First-principles data

crystal & case & functional & remark & result \\
\hline
two-atom system of uncharged Se and Pd in free space & lowest-lying state found, central collision (b = 0), energy in the centre-of-mass frame & scalar-relativistic PBE0 & not checked against measurements & turning-point distance for a collision energy of 1000 eV 0.640 Å; turning-point distance for a collision energy of 3000 eV 0.4611 Å \\
an isolated pair of neutral Cu and Xe atoms & lowest electronic state found, head-on collision, by centre-of-mass energy & scalar-relativistic Hartree-Fock & not checked against measurements & turning-point distance for a collision energy of 1000 eV 0.641 Å; turning-point distance for a collision energy of 3000 eV 0.4583 Å \\
two-atom system of uncharged Zn and Mo in free space & lowest-lying state found, central collision (b = 0), energy in the centre-of-mass frame & scalar-relativistic CCSD(T) & not checked against measurements & turning-point distance for a collision energy of 1000 eV 0.609 Å; turning-point distance for a collision energy of 3000 eV 0.4328 Å \\
two-atom system of uncharged Ne and Br in free space & lowest-lying state found, central collision (b = 0), energy in the centre-of-mass frame & scalar-relativistic ωB97M-V & not checked against measurements & turning-point distance for a collision energy of 1 eV 2.072 Å; turning-point distance for a collision energy of 3 eV 1.785 Å; turning-point distance for a collision energy of 10 eV 1.452 Å; turning-point distance for a collision energy of 30 eV 1.149 Å; turning-point distance for a collision energy of 100 eV 0.880 Å; turning-point distance for a collision energy of 300 eV 0.667 Å \\
an isolated pair of neutral La and Au atoms & lowest electronic state found, head-on collision, by centre-of-mass energy & scalar-relativistic PBE0 & not checked against measurements & turning-point distance for a collision energy of 1 eV 2.024 Å; turning-point distance for a collision energy of 3 eV 1.932 Å; turning-point distance for a collision energy of 10 eV 1.751 Å; turning-point distance for a collision energy of 30 eV 1.529 Å; turning-point distance for a collision energy of 100 eV 1.265 Å; turning-point distance for a collision energy of 300 eV 1.028 Å \\
an isolated pair of neutral Br and Ir atoms & lowest electronic state found, head-on collision, by centre-of-mass energy & scalar-relativistic Hartree-Fock & not checked against measurements; lacks spin-orbit coupling, which matters here & turning-point distance for a collision energy of 1 eV 1.946 Å; turning-point distance for a collision energy of 3 eV 1.842 Å; turning-point distance for a collision energy of 10 eV 1.651 Å; turning-point distance for a collision energy of 30 eV 1.431 Å; turning-point distance for a collision energy of 100 eV 1.170 Å \\
two-atom system of uncharged He and O in free space & lowest-lying state found, central collision (b = 0), energy in the centre-of-mass frame & scalar-relativistic LDA & not checked against measurements & turning-point distance for a collision energy of 1 eV 1.408 Å; turning-point distance for a collision energy of 3 eV 0.829 Å; turning-point distance for a collision energy of 10 eV 0.660 Å; turning-point distance for a collision energy of 30 eV 0.520 Å; turning-point distance for a collision energy of 100 eV 0.3687 Å; turning-point distance for a collision energy of 300 eV 0.2396 Å \\
two-atom system of uncharged Cl and Ti in free space & lowest-lying state found, central collision (b = 0), energy in the centre-of-mass frame & scalar-relativistic ωB97M-V & not checked against measurements & turning-point distance for a collision energy of 1000 eV 0.466 Å; turning-point distance for a collision energy of 3000 eV 0.3046 Å \\
two-atom system of uncharged Zr and Sb in free space & lowest-lying state found, central collision (b = 0), energy in the centre-of-mass frame & scalar-relativistic MP2 & not checked against measurements & turning-point distance for a collision energy of 1 eV 2.039 Å; turning-point distance for a collision energy of 30 eV 1.529 Å; turning-point distance for a collision energy of 100 eV 1.225 Å; turning-point distance for a collision energy of 300 eV 0.950 Å; turning-point distance for a collision energy of 1000 eV 0.702 Å; turning-point distance for a collision energy of 3000 eV 0.497 Å \\
two-atom system of uncharged P and Ga in free space & lowest-lying state found, central collision (b = 0), energy in the centre-of-mass frame & scalar-relativistic LDA & not checked against measurements & turning-point distance for a collision energy of 1 eV 1.621 Å; turning-point distance for a collision energy of 3 eV 1.542 Å; turning-point distance for a collision energy of 10 eV 1.382 Å; turning-point distance for a collision energy of 30 eV 1.168 Å; turning-point distance for a collision energy of 100 eV 0.903 Å; turning-point distance for a collision energy of 300 eV 0.692 Å \\
two-atom system of uncharged Ag and W in free space & lowest-lying state found, central collision (b = 0), energy in the centre-of-mass frame & scalar-relativistic r2SCAN & not checked against measurements & turning-point distance for a collision energy of 300 eV 0.962 Å; turning-point distance for a collision energy of 1000 eV 0.730 Å; turning-point distance for a collision energy of 3000 eV 0.537 Å \\
two-atom system of uncharged Be and B in free space & lowest-lying state found, central collision (b = 0), energy in the centre-of-mass frame & scalar-relativistic PBE0 & not checked against measurements & turning-point distance for a collision energy of 1000 eV 0.1446 Å; turning-point distance for a collision energy of 3000 eV 0.0666 Å \\
an isolated pair of neutral Xe and Os atoms & lowest electronic state found, head-on collision, by centre-of-mass energy & scalar-relativistic MP2 & not checked against measurements & turning-point distance for a collision energy of 300 eV 1.023 Å; turning-point distance for a collision energy of 1000 eV 0.765 Å; turning-point distance for a collision energy of 3000 eV 0.563 Å \\
an isolated pair of neutral Ga and Nb atoms & lowest electronic state found, head-on collision, by centre-of-mass energy & scalar-relativistic CCSD(T) & not checked against measurements & turning-point distance for a collision energy of 30 eV 1.360 Å; turning-point distance for a collision energy of 100 eV 1.079 Å; turning-point distance for a collision energy of 300 eV 0.833 Å; turning-point distance for a collision energy of 1000 eV 0.612 Å \\
two-atom system of uncharged Zn and Ta in free space & lowest-lying state found, central collision (b = 0), energy in the centre-of-mass frame & scalar-relativistic CCSD(T) & not checked against measurements & turning-point distance for a collision energy of 300 eV 0.868 Å \\
two-atom system of uncharged Mg and Kr in free space & lowest-lying state found, central collision (b = 0), energy in the centre-of-mass frame & scalar-relativistic LDA & not checked against measurements & turning-point distance for a collision energy of 1 eV 2.333 Å; turning-point distance for a collision energy of 3 eV 1.970 Å; turning-point distance for a collision energy of 10 eV 1.613 Å; turning-point distance for a collision energy of 30 eV 1.304 Å; turning-point distance for a collision energy of 100 eV 0.959 Å; turning-point distance for a collision energy of 300 eV 0.706 Å \\
two-atom system of uncharged K and Ni in free space & lowest-lying state found, central collision (b = 0), energy in the centre-of-mass frame & scalar-relativistic Hartree-Fock & not checked against measurements & turning-point distance for a collision energy of 3 eV 2.162 Å; turning-point distance for a collision energy of 10 eV 1.556 Å; turning-point distance for a collision energy of 30 eV 1.211 Å; turning-point distance for a collision energy of 100 eV 0.917 Å; turning-point distance for a collision energy of 300 eV 0.699 Å; turning-point distance for a collision energy of 1000 eV 0.503 Å \\
two-atom system of uncharged Zn and La in free space & lowest-lying state found, central collision (b = 0), energy in the centre-of-mass frame & scalar-relativistic MP2 & not checked against measurements & turning-point distance for a collision energy of 10 eV 1.726 Å; turning-point distance for a collision energy of 30 eV 1.428 Å; turning-point distance for a collision energy of 100 eV 1.125 Å; turning-point distance for a collision energy of 300 eV 0.884 Å; turning-point distance for a collision energy of 1000 eV 0.651 Å; turning-point distance for a collision energy of 3000 eV 0.4635 Å \\
two-atom system of uncharged B and Na in free space & lowest-lying state found, central collision (b = 0), energy in the centre-of-mass frame & scalar-relativistic MP2 & not checked against measurements & turning-point distance for a collision energy of 1 eV 1.747 Å; turning-point distance for a collision energy of 3 eV 1.521 Å; turning-point distance for a collision energy of 10 eV 1.165 Å; turning-point distance for a collision energy of 30 eV 0.852 Å; turning-point distance for a collision energy of 100 eV 0.603 Å; turning-point distance for a collision energy of 300 eV 0.4164 Å \\
two-atom system of uncharged Re and Au in free space & lowest-lying state found, central collision (b = 0), energy in the centre-of-mass frame & scalar-relativistic r2SCAN & not checked against measurements; lacks spin-orbit coupling, which matters here & turning-point distance for a collision energy of 1 eV 1.987 Å; turning-point distance for a collision energy of 3 eV 1.903 Å; turning-point distance for a collision energy of 10 eV 1.732 Å; turning-point distance for a collision energy of 30 eV 1.512 Å; turning-point distance for a collision energy of 100 eV 1.246 Å; turning-point distance for a collision energy of 300 eV 1.012 Å \\
two-atom system of uncharged Ti and Cd in free space & lowest-lying state found, central collision (b = 0), energy in the centre-of-mass frame & scalar-relativistic r2SCAN & not checked against measurements; r2SCAN's free Ti atom has a configuration that isn't the lowest in CCSD(T) & turning-point distance for a collision energy of 1 eV 2.175 Å; turning-point distance for a collision energy of 3 eV 1.967 Å; turning-point distance for a collision energy of 10 eV 1.672 Å; turning-point distance for a collision energy of 30 eV 1.386 Å; turning-point distance for a collision energy of 100 eV 1.078 Å \\
two-atom system of uncharged Cr and Bi in free space & lowest-lying state found, central collision (b = 0), energy in the centre-of-mass frame & scalar-relativistic PBE0 & not checked against measurements; lacks spin-orbit coupling, which matters here & turning-point distance for a collision energy of 1 eV 2.063 Å; turning-point distance for a collision energy of 3 eV 1.939 Å; turning-point distance for a collision energy of 10 eV 1.722 Å; turning-point distance for a collision energy of 30 eV 1.469 Å; turning-point distance for a collision energy of 100 eV 1.173 Å \\
an isolated pair of neutral F and In atoms & lowest electronic state found, head-on collision, by centre-of-mass energy & scalar-relativistic LDA & not checked against measurements & turning-point distance for a collision energy of 1 eV 1.437 Å; turning-point distance for a collision energy of 3 eV 1.398 Å; turning-point distance for a collision energy of 10 eV 1.301 Å; turning-point distance for a collision energy of 30 eV 1.150 Å; turning-point distance for a collision energy of 100 eV 0.918 Å; turning-point distance for a collision energy of 300 eV 0.690 Å \\
an isolated pair of neutral Co and Re atoms & lowest electronic state found, head-on collision, by centre-of-mass energy & scalar-relativistic CCSD(T) & not checked against measurements; lacks spin-orbit coupling, which matters here; less sure, as one determinant describes the pair poorly & turning-point distance for a collision energy of 1 eV 1.850 Å; turning-point distance for a collision energy of 3 eV 1.715 Å \\
two-atom system of uncharged Sc and Sb in free space & lowest-lying state found, central collision (b = 0), energy in the centre-of-mass frame & scalar-relativistic LDA & not checked against measurements & turning-point distance for a collision energy of 1 eV 1.908 Å; turning-point distance for a collision energy of 3 eV 1.832 Å; turning-point distance for a collision energy of 10 eV 1.656 Å; turning-point distance for a collision energy of 30 eV 1.417 Å; turning-point distance for a collision energy of 100 eV 1.125 Å; turning-point distance for a collision energy of 300 eV 0.851 Å \\
two-atom system of uncharged Ge and Tl in free space & lowest-lying state found, central collision (b = 0), energy in the centre-of-mass frame & scalar-relativistic MP2 & not checked against measurements; lacks spin-orbit coupling, which matters here & turning-point distance for a collision energy of 1 eV 1.990 Å; turning-point distance for a collision energy of 3 eV 1.868 Å; turning-point distance for a collision energy of 10 eV 1.659 Å; turning-point distance for a collision energy of 30 eV 1.429 Å; turning-point distance for a collision energy of 100 eV 1.165 Å \\
two-atom system of uncharged Li and Ru in free space & lowest-lying state found, central collision (b = 0), energy in the centre-of-mass frame & scalar-relativistic CCSD(T) & not checked against measurements & turning-point distance for a collision energy of 1 eV 1.598 Å; turning-point distance for a collision energy of 3 eV 1.429 Å; turning-point distance for a collision energy of 10 eV 1.163 Å; turning-point distance for a collision energy of 30 eV 0.943 Å; turning-point distance for a collision energy of 100 eV 0.700 Å; turning-point distance for a collision energy of 300 eV 0.4982 Å \\
two-atom system of uncharged Cl and Rh in free space & lowest-lying state found, central collision (b = 0), energy in the centre-of-mass frame & scalar-relativistic LDA & not checked against measurements & turning-point distance for a collision energy of 1 eV 1.594 Å; turning-point distance for a collision energy of 3 eV 1.540 Å; turning-point distance for a collision energy of 10 eV 1.414 Å; turning-point distance for a collision energy of 30 eV 1.235 Å; turning-point distance for a collision energy of 100 eV 1.002 Å; turning-point distance for a collision energy of 300 eV 0.790 Å \\
two-atom system of uncharged Cl and Nb in free space & lowest-lying state found, central collision (b = 0), energy in the centre-of-mass frame & scalar-relativistic ωB97M-V & not checked against measurements & turning-point distance for a collision energy of 1 eV 1.716 Å; turning-point distance for a collision energy of 3 eV 1.653 Å; turning-point distance for a collision energy of 10 eV 1.509 Å; turning-point distance for a collision energy of 30 eV 1.307 Å; turning-point distance for a collision energy of 100 eV 1.039 Å; turning-point distance for a collision energy of 300 eV 0.795 Å \\
two-atom system of uncharged Ni and Rb in free space & lowest-lying state found, central collision (b = 0), energy in the centre-of-mass frame & scalar-relativistic PBE0 & not checked against measurements & turning-point distance for a collision energy of 1 eV 1.928 Å; turning-point distance for a collision energy of 3 eV 1.710 Å; turning-point distance for a collision energy of 10 eV 1.483 Å; turning-point distance for a collision energy of 30 eV 1.262 Å; turning-point distance for a collision energy of 100 eV 1.010 Å; turning-point distance for a collision energy of 300 eV 0.800 Å \\
two-atom system of uncharged Si and In in free space & lowest-lying state found, central collision (b = 0), energy in the centre-of-mass frame & scalar-relativistic r2SCAN & not checked against measurements & turning-point distance for a collision energy of 1000 eV 0.544 Å; turning-point distance for a collision energy of 3000 eV 0.369 Å \\
two-atom system of uncharged Li and Ba in free space & lowest-lying state found, central collision (b = 0), energy in the centre-of-mass frame & scalar-relativistic r2SCAN & not checked against measurements & turning-point distance for a collision energy of 1 eV 2.137 Å; turning-point distance for a collision energy of 3 eV 1.795 Å; turning-point distance for a collision energy of 10 eV 1.447 Å; turning-point distance for a collision energy of 30 eV 1.130 Å; turning-point distance for a collision energy of 100 eV 0.796 Å; turning-point distance for a collision energy of 300 eV 0.558 Å \\